Computed values

Na2O2 (sodium peroxide) (P-62m) | r2SCAN, on the structure from HSE06 | optical relative permittivity at the r²SCAN level 2.34